Calculations on the Sc_Ga–Nᵢ center in wurtzite GaN in P6₃mc, no. 186 (net spin 1 μB at charge 0 and 0 μB at charge -1) with DD-r²SCAN yield an acceptor ionization energy (0/1-) of 2.66 eV and a (0/1-) level's depth below the conduction band minimum of 1.03 eV.
With r2SCAN meta-GGA, we obtain for the W_Hf–V_O center in HfZrO₄ in Pc, no. 7 (an ordered alloy, in its lowest form at each charge) (remark: not checked against measurements) a (4+/3+) level relative to the valence band maximum of 2.34 eV, a pressure coefficient of the energy separation from the VBM up to the (+4/+3) level of -17 meV/GPa and a pressure derivative of the (+4/+3) level depth below the conduction-band minimum of 30 meV/GPa.